Crystal  Space group  Method  Formation energy from the elements [eV atom⁻¹]  measured
tetragonal NaPdSe  P4/nmm  DFT-r2SCAN  -0.6  -
orthorhombic cobalt ditelluride  Pnnm  DFT-PBEsol  -0.2  formation enthalpy -19.5 kcal/mol (measured at 603-723 K, corrected to 298 K with estimated heat capacity change, emf cell)
Na2PdH5  P4/mmm  DFT-PBEsol  -0.3  -
Cs4Cu2PdS6  P-1  r2SCANh  -0.9  -
Ca2InS2Br3  C2/m  DFT-r2SCAN  -1.8  -
hexagonal Sc3PtBe3Si2  P-62m  DFT-r2SCAN  -0.7  -
CsNiP  Cmcm  r2SCAN+rVV10  -0.5  -
PbHgSeS  P3m1  HSE06+D3  -0.4  -
tetragonal Ca5TlGe2  I4/mcm  DFT-PBE  -0.6  -
orthorhombic TlNp2S6  Immm  DFT-r2SCAN  -1.4  -
AcGaO  Cmcm  DFT-r2SCAN  -2.2  -
SrHg2P2  P-3m1  r2SCAN+rVV10  -0.5  -